Relaxed structures from a DFT study of an ordered alloy with S on 1 of 16 Si sites in Si (Fd-3m); neutral Si15S cell of symmetry R3m, in tension along [111]

They can include metastable forms, forms that only their symmetry keeps from distorting, and reference structures, such as a clean host or a free molecule. Many lattices were held, and may come from another functional.

The crystal with its guest (Si15S), relaxed in r2SCAN with the lattice free:
{"group": "R3m", "cell": {"a": 7.642, "c": 19.051}, "sites": [["S", "3a", 0, 0, 0.0007], ["Si", "3a", 0, 0, 0.179], ["Si", "3a", 0, 0, 0.4976], ["Si", "3a", 0, 0, 0.6218], ["Si", "9b", 0.0009, 0.5005, 0.9959], ["Si", "9b", 0.0028, 0.5014, 0.12], ["Si", "9b", 0.0047, 0.5023, 0.6201], ["Si", "9b", 0.0111, 0.5055, 0.4977]]}

The crystal with its guest (Si15S), relaxed in r2SCAN with the lattice free:
{"group": "F-43m", "cell": {"a": 10.877}, "sites": [["S", "4c", 0.25, 0.25, 0.25], ["Si", "4d", 0.25, 0.25, 0.75], ["Si", "16e", 0.1192, 0.1192, 0.1192], ["Si", "16e", 0.1253, 0.1253, 0.6253], ["Si", "24f", 0, 0, 0.2512]]}

The crystal with its guest (Si15S), relaxed in r2SCAN with its tensile strain held at 1% and its other strains free:
{"group": "R3m", "cell": {"a": 7.628, "c": 19.241}, "sites": [["S", "3a", 0, 0, 0.9995], ["Si", "3a", 0, 0, 0.3786], ["Si", "3a", 0, 0, 0.5023], ["Si", "3a", 0, 0, 0.8208], ["Si", "9b", 0.167, 0.334, 0.3372], ["Si", "9b", 0.168, 0.336, 0.2136], ["Si", "9b", 0.1689, 0.3379, 0.7135], ["Si", "9b", 0.1725, 0.3449, 0.8352]]}

The crystal with its guest (Si15S), relaxed in r2SCAN with its tensile strain held at 2.5% and its other strains free:
{"group": "R3m", "cell": {"a": 7.608, "c": 19.527}, "sites": [["S", "3a", 0, 0, 0.0002], ["Si", "3a", 0, 0, 0.1797], ["Si", "3a", 0, 0, 0.4978], ["Si", "3a", 0, 0, 0.6209], ["Si", "9b", 0.0003, 0.5001, 0.9964], ["Si", "9b", 0.0025, 0.5013, 0.1194], ["Si", "9b", 0.0044, 0.5022, 0.6193], ["Si", "9b", 0.0123, 0.5062, 0.4987]]}

The crystal with its guest (Si15S), relaxed in r2SCAN with its tensile strain held at 5% and its other strains free:
{"group": "R3m", "cell": {"a": 7.576, "c": 20.003}, "sites": [["S", "3a", 0, 0, 0.9994], ["Si", "3a", 0, 0, 0.1814], ["Si", "3a", 0, 0, 0.4978], ["Si", "3a", 0, 0, 0.6202], ["Si", "9b", 0.0023, 0.5012, 0.119], ["Si", "9b", 0.004, 0.502, 0.6185], ["Si", "9b", 0.0134, 0.5067, 0.4995], ["Si", "9b", 0.1668, 0.3335, 0.3301]]}

The crystal with its guest (Si15S), relaxed in r2SCAN with its tensile strain held at 7.5% and its other strains free:
{"group": "R3m", "cell": {"a": 7.546, "c": 20.479}, "sites": [["S", "3a", 0, 0, 0.9982], ["Si", "3a", 0, 0, 0.1832], ["Si", "3a", 0, 0, 0.4979], ["Si", "3a", 0, 0, 0.6197], ["Si", "9b", 0.0021, 0.5011, 0.1187], ["Si", "9b", 0.0035, 0.5018, 0.6177], ["Si", "9b", 0.0144, 0.5072, 0.5003], ["Si", "9b", 0.167, 0.334, 0.3303]]}

The crystal with its guest (Si15S), relaxed in r2SCAN with its tensile strain held at 10% and its other strains free:
{"group": "R3m", "cell": {"a": 7.523, "c": 20.956}, "sites": [["S", "3a", 0, 0, 0.9966], ["Si", "3a", 0, 0, 0.1844], ["Si", "3a", 0, 0, 0.4979], ["Si", "3a", 0, 0, 0.6195], ["Si", "9b", 0.0018, 0.5009, 0.1188], ["Si", "9b", 0.0025, 0.5013, 0.6171], ["Si", "9b", 0.0154, 0.5077, 0.501], ["Si", "9b", 0.1671, 0.3343, 0.3303]]}

The crystal with its guest (Si15S), relaxed in r2SCAN with its tensile strain held at 12.5% and its other strains free:
{"group": "R3m", "cell": {"a": 7.507, "c": 21.432}, "sites": [["S", "3a", 0, 0, 0.9946], ["Si", "3a", 0, 0, 0.185], ["Si", "3a", 0, 0, 0.4978], ["Si", "3a", 0, 0, 0.6195], ["Si", "9b", 0.0014, 0.5007, 0.6165], ["Si", "9b", 0.0015, 0.5008, 0.1192], ["Si", "9b", 0.0164, 0.5082, 0.5018], ["Si", "9b", 0.1673, 0.3347, 0.3302]]}

The crystal with its guest (Si15S), relaxed in r2SCAN with its tensile strain held at 15% and its other strains free:
{"group": "R3m", "cell": {"a": 7.492, "c": 21.908}, "sites": [["S", "3a", 0, 0, 0.9921], ["Si", "3a", 0, 0, 0.1865], ["Si", "3a", 0, 0, 0.4977], ["Si", "3a", 0, 0, 0.6196], ["Si", "9b", 0.0003, 0.5002, 0.6159], ["Si", "9b", 0.0011, 0.5006, 0.12], ["Si", "9b", 0.0172, 0.5086, 0.5024], ["Si", "9b", 0.1674, 0.3348, 0.3298]]}

The crystal with its guest (Si15S), relaxed in r2SCAN with its tensile strain held at 17.5% and its other strains free:
{"group": "R3m", "cell": {"a": 7.485, "c": 22.384}, "sites": [["S", "3a", 0, 0, 0.9898], ["Si", "3a", 0, 0, 0.1857], ["Si", "3a", 0, 0, 0.4986], ["Si", "3a", 0, 0, 0.6191], ["Si", "9b", 0.0012, 0.5006, 0.1218], ["Si", "9b", 0.0183, 0.5091, 0.5037], ["Si", "9b", 0.1668, 0.3335, 0.9484], ["Si", "9b", 0.1675, 0.335, 0.3284]]}

The crystal with its guest (Si15S), relaxed in r2SCAN with its tensile strain held at 20% and its other strains free:
{"group": "R3m", "cell": {"a": 7.493, "c": 22.861}, "sites": [["S", "3a", 0, 0, 0.0136], ["Si", "3a", 0, 0, 0.3829], ["Si", "3a", 0, 0, 0.4988], ["Si", "3a", 0, 0, 0.8186], ["Si", "9b", 0.0009, 0.5005, 0.3858], ["Si", "9b", 0.0028, 0.5014, 0.0076], ["Si", "9b", 0.1677, 0.3354, 0.2077], ["Si", "9b", 0.1763, 0.3525, 0.8276]]}

The crystal with its guest (Si15S), relaxed in r2SCAN with its tensile strain held at 18.75% and its other strains free:
{"group": "R3m", "cell": {"a": 7.486, "c": 22.623}, "sites": [["S", "3a", 0, 0, 0.9882], ["Si", "3a", 0, 0, 0.185], ["Si", "3a", 0, 0, 0.4996], ["Si", "3a", 0, 0, 0.6185], ["Si", "9b", 0.0014, 0.5007, 0.1233], ["Si", "9b", 0.0187, 0.5093, 0.5044], ["Si", "9b", 0.1669, 0.3338, 0.9479], ["Si", "9b", 0.1676, 0.3353, 0.3273]]}

The crystal with its guest (Si15S), relaxed in r2SCAN with its tensile strain held at 16.54% and its other strains free:
{"group": "R3m", "cell": {"a": 7.486, "c": 22.202}, "sites": [["S", "3a", 0, 0, 0.0093], ["Si", "3a", 0, 0, 0.3808], ["Si", "3a", 0, 0, 0.5016], ["Si", "3a", 0, 0, 0.8139], ["Si", "9b", 0.0001, 0.5, 0.3847], ["Si", "9b", 0.0017, 0.5009, 0.0044], ["Si", "9b", 0.1673, 0.3347, 0.2122], ["Si", "9b", 0.1756, 0.3513, 0.8301]]}

The crystal with its guest (Si15S), relaxed in PBEsol with the lattice free:
{"group": "R3m", "cell": {"a": 7.625, "c": 18.991}, "sites": [["S", "3a", 0, 0, 0.9963], ["Si", "3a", 0, 0, 0.3779], ["Si", "3a", 0, 0, 0.5021], ["Si", "3a", 0, 0, 0.8161], ["Si", "9b", 0.168, 0.336, 0.3384], ["Si", "9b", 0.1687, 0.3373, 0.2142], ["Si", "9b", 0.1713, 0.3426, 0.7134], ["Si", "9b", 0.1724, 0.3448, 0.8365]]}

The crystal with its guest (Si15S), relaxed in PBEsol with its tensile strain held at 1% and its other strains free:
{"group": "R3m", "cell": {"a": 7.609, "c": 19.181}, "sites": [["S", "3a", 0, 0, 0.9966], ["Si", "3a", 0, 0, 0.3783], ["Si", "3a", 0, 0, 0.502], ["Si", "3a", 0, 0, 0.8161], ["Si", "9b", 0.1678, 0.3357, 0.3381], ["Si", "9b", 0.1686, 0.3373, 0.2145], ["Si", "9b", 0.1712, 0.3424, 0.7137], ["Si", "9b", 0.1727, 0.3455, 0.836]]}

The crystal with its guest (Si15S), relaxed in PBEsol with its tensile strain held at 2.5% and its other strains free:
{"group": "R3m", "cell": {"a": 7.587, "c": 19.466}, "sites": [["S", "3a", 0, 0, 0.0029], ["Si", "3a", 0, 0, 0.1842], ["Si", "3a", 0, 0, 0.4981], ["Si", "3a", 0, 0, 0.621], ["Si", "9b", 0.0018, 0.5009, 0.9956], ["Si", "9b", 0.0037, 0.5018, 0.1186], ["Si", "9b", 0.0085, 0.5043, 0.6192], ["Si", "9b", 0.0129, 0.5065, 0.498]]}

The crystal with its guest (Si15S), relaxed in PBEsol with its tensile strain held at 5% and its other strains free:
{"group": "R3m", "cell": {"a": 7.552, "c": 19.941}, "sites": [["S", "3a", 0, 0, 0.9985], ["Si", "3a", 0, 0, 0.3799], ["Si", "3a", 0, 0, 0.5018], ["Si", "3a", 0, 0, 0.8146], ["Si", "9b", 0.1671, 0.3342, 0.3372], ["Si", "9b", 0.1684, 0.3367, 0.2152], ["Si", "9b", 0.1704, 0.3409, 0.7149], ["Si", "9b", 0.1738, 0.3476, 0.8344]]}

The crystal with its guest (Si15S), relaxed in PBEsol with its tensile strain held at 7.5% and its other strains free:
{"group": "R3m", "cell": {"a": 7.519, "c": 20.416}, "sites": [["S", "3a", 0, 0, 0.9999], ["Si", "3a", 0, 0, 0.1867], ["Si", "3a", 0, 0, 0.4984], ["Si", "3a", 0, 0, 0.6197], ["Si", "9b", 0.0004, 0.5002, 0.9965], ["Si", "9b", 0.0033, 0.5016, 0.1178], ["Si", "9b", 0.0065, 0.5032, 0.6176], ["Si", "9b", 0.0156, 0.5078, 0.4998]]}

The crystal with its guest (Si15S), relaxed in PBEsol with its tensile strain held at 10% and its other strains free:
{"group": "R3m", "cell": {"a": 7.49, "c": 20.891}, "sites": [["S", "3a", 0, 0, 0.0022], ["Si", "3a", 0, 0, 0.3806], ["Si", "3a", 0, 0, 0.5014], ["Si", "3a", 0, 0, 0.8118], ["Si", "9b", 0.0001, 0.5001, 0.0031], ["Si", "9b", 0.1683, 0.3366, 0.2156], ["Si", "9b", 0.1692, 0.3384, 0.7165], ["Si", "9b", 0.1751, 0.3502, 0.8328]]}

The crystal with its guest (Si15S), relaxed in PBEsol with its tensile strain held at 12.5% and its other strains free:
{"group": "R3m", "cell": {"a": 7.465, "c": 21.365}, "sites": [["S", "3a", 0, 0, 0.9956], ["Si", "3a", 0, 0, 0.1893], ["Si", "3a", 0, 0, 0.4985], ["Si", "3a", 0, 0, 0.6192], ["Si", "9b", 0.0028, 0.5014, 0.118], ["Si", "9b", 0.0035, 0.5018, 0.6161], ["Si", "9b", 0.018, 0.509, 0.5013], ["Si", "9b", 0.1669, 0.3337, 0.3304]]}

The crystal with its guest (Si15S), relaxed in PBEsol with its tensile strain held at 15% and its other strains free:
{"group": "R3m", "cell": {"a": 7.445, "c": 21.84}, "sites": [["S", "3a", 0, 0, 0.993], ["Si", "3a", 0, 0, 0.1897], ["Si", "3a", 0, 0, 0.4988], ["Si", "3a", 0, 0, 0.6193], ["Si", "9b", 0.0017, 0.5008, 0.6155], ["Si", "9b", 0.0028, 0.5014, 0.1185], ["Si", "9b", 0.0196, 0.5098, 0.5021], ["Si", "9b", 0.1671, 0.3341, 0.3303]]}

The crystal with its guest (Si15S), relaxed in PBEsol with its tensile strain held at 20% and its other strains free:
{"group": "R3m", "cell": {"a": 7.423, "c": 22.79}, "sites": [["S", "3a", 0, 0, 0.0123], ["Si", "3a", 0, 0, 0.3818], ["Si", "3a", 0, 0, 0.4991], ["Si", "3a", 0, 0, 0.8123], ["Si", "9b", 0.0006, 0.5003, 0.3861], ["Si", "9b", 0.0017, 0.5008, 0.0052], ["Si", "9b", 0.1686, 0.3371, 0.2114], ["Si", "9b", 0.1778, 0.3557, 0.8288]]}

The crystal with its guest (Si15S), relaxed in PBEsol with its tensile strain held at 17.5% and its other strains free:
{"group": "R3m", "cell": {"a": 7.431, "c": 22.315}, "sites": [["S", "3a", 0, 0, 0.9905], ["Si", "3a", 0, 0, 0.1895], ["Si", "3a", 0, 0, 0.4994], ["Si", "3a", 0, 0, 0.6189], ["Si", "9b", 0.0006, 0.5003, 0.6148], ["Si", "9b", 0.0028, 0.5014, 0.1199], ["Si", "9b", 0.0209, 0.5104, 0.5031], ["Si", "9b", 0.1673, 0.3345, 0.3295]]}

The crystal with its guest (Si15S), relaxed in RPBE with the lattice free:
{"group": "R3m", "cell": {"a": 7.727, "c": 19.255}, "sites": [["S", "3a", 0, 0, 0.9997], ["Si", "3a", 0, 0, 0.3783], ["Si", "3a", 0, 0, 0.5025], ["Si", "3a", 0, 0, 0.819], ["Si", "9b", 0.1673, 0.3346, 0.3376], ["Si", "9b", 0.168, 0.3361, 0.2134], ["Si", "9b", 0.169, 0.338, 0.7134], ["Si", "9b", 0.172, 0.3439, 0.8358]]}

The crystal with its guest (Si15S), relaxed in RPBE with its tensile strain held at 1% and its other strains free:
{"group": "R3m", "cell": {"a": 7.714, "c": 19.448}, "sites": [["S", "3a", 0, 0, 0], ["Si", "3a", 0, 0, 0.1811], ["Si", "3a", 0, 0, 0.4976], ["Si", "3a", 0, 0, 0.6214], ["Si", "9b", 0.001, 0.5005, 0.9959], ["Si", "9b", 0.0027, 0.5013, 0.1197], ["Si", "9b", 0.0045, 0.5022, 0.6196], ["Si", "9b", 0.0111, 0.5055, 0.498]]}

The crystal with its guest (Si15S), relaxed in RPBE with its tensile strain held at 2.5% and its other strains free:
{"group": "R3m", "cell": {"a": 7.694, "c": 19.737}, "sites": [["S", "3a", 0, 0, 0.9994], ["Si", "3a", 0, 0, 0.1817], ["Si", "3a", 0, 0, 0.4977], ["Si", "3a", 0, 0, 0.6209], ["Si", "9b", 0.0006, 0.5003, 0.9962], ["Si", "9b", 0.0025, 0.5012, 0.1195], ["Si", "9b", 0.0042, 0.5021, 0.6191], ["Si", "9b", 0.0117, 0.5059, 0.4986]]}

The crystal with its guest (Si15S), relaxed in RPBE with its tensile strain held at 5% and its other strains free:
{"group": "R3m", "cell": {"a": 7.663, "c": 20.218}, "sites": [["S", "3a", 0, 0, 0.0017], ["Si", "3a", 0, 0, 0.3798], ["Si", "3a", 0, 0, 0.5022], ["Si", "3a", 0, 0, 0.8164], ["Si", "9b", 0.1667, 0.3334, 0.3367], ["Si", "9b", 0.1678, 0.3356, 0.2142], ["Si", "9b", 0.1685, 0.337, 0.7151], ["Si", "9b", 0.173, 0.346, 0.834]]}

The crystal with its guest (Si15S), relaxed in RPBE with its tensile strain held at 7.5% and its other strains free:
{"group": "R3m", "cell": {"a": 7.636, "c": 20.699}, "sites": [["S", "3a", 0, 0, 0.9968], ["Si", "3a", 0, 0, 0.185], ["Si", "3a", 0, 0, 0.4979], ["Si", "3a", 0, 0, 0.6198], ["Si", "9b", 0.0021, 0.501, 0.119], ["Si", "9b", 0.0028, 0.5014, 0.6175], ["Si", "9b", 0.0136, 0.5068, 0.5002], ["Si", "9b", 0.1669, 0.3338, 0.3302]]}

The crystal with its guest (Si15S), relaxed in RPBE with its tensile strain held at 10% and its other strains free:
{"group": "R3m", "cell": {"a": 7.618, "c": 21.181}, "sites": [["S", "3a", 0, 0, 0.0052], ["Si", "3a", 0, 0, 0.3803], ["Si", "3a", 0, 0, 0.5021], ["Si", "3a", 0, 0, 0.8144], ["Si", "9b", 0.0009, 0.5005, 0.0031], ["Si", "9b", 0.1674, 0.3348, 0.7164], ["Si", "9b", 0.1675, 0.3351, 0.2141], ["Si", "9b", 0.174, 0.348, 0.8324]]}

The crystal with its guest (Si15S), relaxed in RPBE with its tensile strain held at 12.5% and its other strains free:
{"group": "R3m", "cell": {"a": 7.597, "c": 21.662}, "sites": [["S", "3a", 0, 0, 0.0071], ["Si", "3a", 0, 0, 0.3805], ["Si", "3a", 0, 0, 0.5021], ["Si", "3a", 0, 0, 0.8131], ["Si", "9b", 0.0013, 0.5007, 0.0033], ["Si", "9b", 0.1669, 0.3339, 0.7171], ["Si", "9b", 0.1674, 0.3348, 0.2138], ["Si", "9b", 0.1745, 0.349, 0.8316]]}

The crystal with its guest (Si15S), relaxed in RPBE with its tensile strain held at 17.5% and its other strains free:
{"group": "R3m", "cell": {"a": 7.581, "c": 22.625}, "sites": [["S", "3a", 0, 0, 0.9879], ["Si", "3a", 0, 0, 0.1854], ["Si", "3a", 0, 0, 0.4993], ["Si", "3a", 0, 0, 0.6188], ["Si", "9b", 0.0017, 0.5009, 0.1228], ["Si", "9b", 0.018, 0.509, 0.5039], ["Si", "9b", 0.1675, 0.3349, 0.9481], ["Si", "9b", 0.1677, 0.3354, 0.328]]}

The crystal with its guest (Si15S), relaxed in RPBE with its tensile strain held at 20% and its other strains free:
{"group": "R3m", "cell": {"a": 7.588, "c": 23.106}, "sites": [["S", "3a", 0, 0, 0.9848], ["Si", "3a", 0, 0, 0.1816], ["Si", "3a", 0, 0, 0.5016], ["Si", "3a", 0, 0, 0.6172], ["Si", "9b", 0.0023, 0.5012, 0.1264], ["Si", "9b", 0.0187, 0.5094, 0.5058], ["Si", "9b", 0.168, 0.336, 0.9473], ["Si", "9b", 0.1682, 0.3364, 0.3254]]}

The crystal with its guest (Si15S), relaxed in RPBE with its tensile strain held at 15.85% and its other strains free:
{"group": "R3m", "cell": {"a": 7.582, "c": 22.307}, "sites": [["S", "3a", 0, 0, 0.9897], ["Si", "3a", 0, 0, 0.187], ["Si", "3a", 0, 0, 0.4986], ["Si", "3a", 0, 0, 0.6191], ["Si", "9b", 0.0015, 0.5007, 0.1214], ["Si", "9b", 0.0171, 0.5085, 0.5031], ["Si", "9b", 0.1671, 0.3342, 0.9486], ["Si", "9b", 0.1675, 0.3351, 0.3288]]}

The crystal with its guest (Si15S), relaxed in RPBE with its tensile strain held at 15% and its other strains free:
{"group": "R3m", "cell": {"a": 7.585, "c": 22.144}, "sites": [["S", "3a", 0, 0, 0.0094], ["Si", "3a", 0, 0, 0.3807], ["Si", "3a", 0, 0, 0.5016], ["Si", "3a", 0, 0, 0.8129], ["Si", "9b", 0.0005, 0.5003, 0.3845], ["Si", "9b", 0.0015, 0.5008, 0.0041], ["Si", "9b", 0.1674, 0.3347, 0.2125], ["Si", "9b", 0.175, 0.3501, 0.8307]]}
